DFT results

DFT (r2SCAN) predicts that La12TiPd12Sn11 (Amm2, No. 38) has a bulk modulus of 86 GPa.
DFT (r2SCAN) predicts that TlSrPb2SnV3O12 (P-1, No. 2) has a bulk modulus of 28 GPa.